DFT results

With DD-r2SCAN, we obtain for the O-Mg pair (O_C–Mg_Si) in 4H-carborundum (in its lowest form at each charge) (remark: not checked against measurements) a transition level above valence band (+1/0) of 0.51 eV, a pressure coefficient of the transition level's height above the valence band (+1/0) of 0 meV/GPa and a pressure coefficient of the transition level's depth below the conduction band (+1/0) of 3 meV/GPa.